Computed values

K2Mg2Si2O7 (space group P-31m) by phonons at Γ and the response to a field (r²SCAN) → static permittivity, as AMSET was given it 7.6, polar phonon's effective energy 68 meV